Calculated properties

Pb at the Ge position (site 1 of 6) in germanium disulphide (Pc, No. 7) (1/12 substitution) was studied in DD-RSH-CAM, where its calculated max. energy gap near E_F equals 3.091 eV and its calculated occupied-unoccupied gap equals 3.091 eV. Experiment gives undoped GeS2 (amorphous, glass) an optical gap of 3.2 eV (approximate).
The (100) surface of Pb4AsI5 (C2/m) (9.6 Å film) was studied in HSE06, where its surface energy γ equals 0.04 J m⁻².
Within MS-PBEl, a thin (101)-oriented layer of Sn₂Rh (slab thickness of about 11 Å) is found to have a N(E) within ~0.2 eV of E_F of 0.551 states/eV per atom.
Within r2SCAN, Mn₆MoTi₅ (Immm, No. 71) is found to have a calculated band gap of 0.00 eV.
As at the Bi position in BiAgBa (P6̄m2, No. 187) (As doping level: 25%) was studied in r2SCAN, where its N(E) within ~0.4 eV of E_F equals 0.120 states/eV per atom.
Within r2SCAN+rVV10, the (111) surface of Rb2RuI6 (Fm-3m) (19.1 Å film) is found to have a net spin moment of 0.22 μB/atom.
Within HSE06, the (11-20) surface of BaIrAlO6 (P312) (7.6 Å film) is found to have an ionisation energy of 6.84 eV.
A 2D form of TaHf₂S₄Se₂ (C2/m, No. 12) (1L) was studied in HSE06+D3(BJ) (remark: doubtful: it includes the strain energy of another functional's geometry), where its enthalpy of formation equals -1.35 eV per atom.
the BiSr₄Te₂Br(100) surface (I4/mmm, No. 139) (16.4 Å slab) was studied in PBEsol, where its ionisation energy equals 3.64 eV.
ZnCd₂MgO₄ (Cm, No. 8) was studied in r2SCAN, where its unit-cell edge length a equals 12.46 Å, its unit cell dimension b equals 3.398 Å and its unit-cell edge length c equals 11.90 Å.
The (110) surface of Ti3GaO (Cmcm) (8.9 Å film) was studied in r2SCAN, where its work function φ equals 3.61 eV.
the CuAg₉(110) surface (Pmmm, No. 47) (6.9 Å slab) was studied in HSE12s (remark: doubtful), where its work function φ equals 4.41 eV.